vdW-DF2 run on (0 0 1) TiTa₂Si₆ surface (space group C222), 6.6 Å thick film (remark: doubtful: it includes the strain energy of another functional's geometry) finished: surface energy = 1.9 J/m^2